Calculated properties

- Mg6Ga2O9 (P-31m): HSE06 cell volume per atom 9.6 Å3/atom
- tantalum vanadium gold carbide TaV2Au2C2 (P63/mmc, No. 194): r2SCAN cell volume per atom 13.0 Å3/atom
- Ba7Ta6O21 (R-3m): r²SCAN+rVV10 cell volume per atom 14.0 Å3/atom
- intermetallic PdAg3 (I4/mmm, No. 139): r2SCAN cell volume per atom 16.6 Å3/atom
- Ba2NF (R-3m): r²SCAN+rVV10 cell volume per atom 22.5 Å3/atom
- BaSiC3 (P6/mmm): r2SCAN cell volume per atom 16.3 Å3/atom
- calcium tantalum oxide Ca5Ta4O15 (P321, No. 150): r2SCAN cell volume per atom 12.5 Å3/atom
- mercury tin arsenide HgSnAs2 (P-4m2, No. 115): r²SCAN+rVV10 cell volume per atom 28.1 Å3/atom
- NaErGeO4 (Pnma): HSE06 cell volume per atom 13.6 Å3/atom
- intermetallic Hf2Zr3Ru4Pt2 (I4/mmm, No. 139): r2SCAN cell volume per atom 17.3 Å3/atom
- CsLa8Au2Ge2As5Te2 (R3m, No. 160): r²SCAN+rVV10 cell volume per atom 30.0 Å3/atom
- Mg3Se2S (Cc): r²SCAN+rVV10 cell volume per atom 24.8 Å3/atom
- HfTi2C2Bi (P63/mmc, No. 194): r2SCAN cell volume per atom 14.7 Å3/atom
- KNa7(C2O4)4 (P1, No. 1): r²SCAN+rVV10 cell volume per atom 11.8 Å3/atom
- FeGa7(BAs4O16)(AsO4)5 (P1, No. 1): r²SCAN+U cell volume per atom 13.4 Å3/atom
- MnCoNiGa (P42/mmc): r2SCAN cell volume per atom 11.8 Å3/atom